Computed values

r2SCAN predicts that NiPt₂CoFe₂ [P4mm, tetragonal] has a computed bandgap of 0.00 eV.